Calculated properties

- wurtzite GaN (space group P63mc), Al on Ga's site next to a vacancy of Ga, net spin 3 μB at charge 0 and 2 μB at charge -1: HSE06 (remark: the spin is unsure; other motions may carry the capture; the carrier moves to other atoms on the way, and a lower barrier may exist; such barriers missed their lab check, and real ones can be far lower) Marcus capture barrier (electron capture at charge 0) 0.95 eV
- amorphous In-Ga oxide (In:Ga = 1:2), O atom (bonded to 3 In at 2.04 to 2.16 Å), defect-free, quenched sample 4: HSE06 on r2SCAN geometries (remark: such values missed their lab check; a learned potential made the glass) quadrupole coupling C_Q of ¹⁷O 5.28 MHz
- the reaction Al(CH3)2(Cp)* → Al(CH3)2* + (Cp)* on Al/Cu-terminated θ-CuAl2(101): optB88-vdW//rev-vdW-DF2 (remark: this method puts whole depositions too far uphill) reaction energy (each species adsorbed separately) -0.02 eV
- titanium disilicide (TiSi₂) (space group Fddd), substitutional chromium impurity at the titanium site: RPBE on r2SCAN geometries (remark: not checked against measurements) solution energy (against bulk Cr and bulk Ti) 0.93 eV
- ordered Hf₀.₅Zr₀.₅O₂ (space group Pc), vacancy on the oxygen sublattice paired with an interstitial hydrogen atom, at an O site coordinated by 2 Hf and 1 Zr (mean distance 2.11 Å), magnetic moment 0 μB in charge state +3 and 1 μB in charge state +2: r2SCAN (remark: one charge is never the lowest (negative U); the pair isn't bound at some charges; the host also self-traps holes; such energies were too low in their lab check) vertical emission energy if radiative (hole capture at charge +2) 1.79 eV, vertical photoionization energy (hole release from charge +3) 3.99 eV
- pentamolybdenum trisilicide (Mo₅Si₃) (space group I4/mcm), W₅Si₃ prototype, [100] tensile loading, all other stresses zero: PBEsol true tensile stress (at 15% tensile strain) 25.3 GPa, true tensile stress (at 17.5% tensile strain) 26.0 GPa, true tensile stress (at 20% tensile strain) 25.9 GPa, true tensile stress (at 22.5% tensile strain) 25.3 GPa
- amorphous In-Ga-Zn oxide (In:Ga:Zn = 1:4:1), Zn atom (neighbours O at 1.91, 1.97 and 2.01 Å; H at 1.71 Å; nearest metal Zn at 2.71 Å; 1.71 Å from the defect) at an O vacancy holding one H (charge +1; as H on metal; the missing O was bonded to 1 In, 1 Ga and 2 Zn; nearest metals Zn at 1.9 Å, Zn at 1.9 Å, In at 2.2 Å, Ga at 2.5 Å and Ga at 3.6 Å): r2SCAN ΔSCF (remark: not checked against measurements; a learned potential made the glass; without the cell's charged background, about 0.2 eV higher per unit of positive charge) core-level Zn 2p binding-energy shift (relative to its element's mean in the defect-free film) 0.56 eV
- one Ag interstitial in carbon-doped oxide (SiCOH) with a methyl-to-Si ratio of 1/3, -1 charge state, Fermi level at the middle of the gap, averaged over supercells using the most stable site in each: HSE06 on r2SCAN geometries (remark: not checked against measurements; the glass is a bond-switching model) solution energy (against a free Ag atom) 2.11 eV
- zinc-blende GaAs (space group F-43m), interstitial C, neutral, 2 unpaired electrons: PBEsol (remark: its small supercell probably lowers the symmetry; from a small supercell, whose images affect the defect strongly) distance from C to As (the nearest As among the neighbors of C and of its starting site) 1.84 Å, stretching force constant between C and As (the nearest As among the neighbors of C and of its starting site) 18.6 eV/Å², distance from C to Ga (the nearest Ga among the neighbors of C and of its starting site) 1.97 Å, stretching force constant between C and Ga (the nearest Ga among the neighbors of C and of its starting site) 11.2 eV/Å², distance from C to Ga (the 2nd nearest Ga among the neighbors of C and of its starting site) 1.98 Å, stretching force constant between C and Ga (the 2nd nearest Ga among the neighbors of C and of its starting site) 10.3 eV/Å²
- beta-silicon nitride, substitutional carbon impurity at the nitrogen site paired with a vacancy on the nitrogen sublattice, on N bonded to 3 Si at 1.73 Å on average and N bonded to 3 Si at 1.74 Å on average, magnetization 0 μB per cell at charge 0 and 1 μB per cell at charge -1: HSE06 transition level above valence band (0/-1) 3.52 eV, transition level below conduction band (0/-1) 2.25 eV
- gas-phase conversion of TaH₂(CH₃O)₃ to TaH₃(CH₃O)₂ via protonolysis by H₂ with release of CH₃OH: CCSD(T)//ωB97X-D3(BJ) (remark: the same calculation in ωB97M-V missed its lab check on transition metals' reaction enthalpies) reaction enthalpy at 298 K 135.5 kJ/mol
- rutile TiO2 (space group P42/mnm), W on Ti's site, charge 0, spin 1, about Cs symmetry, nucleus: Ti with 6 O at 1.88 to 2.01 Å, 2.89 Å from the atom with the most spin: PBEsol on HSE06 geometries (remark: hardly checked against measurements for such a metal; much of the isotropic part may be the PAW potential's error; the orbital term is left out, and may be large) isotropic ⁴⁷Ti hyperfine coupling a 1.53 MHz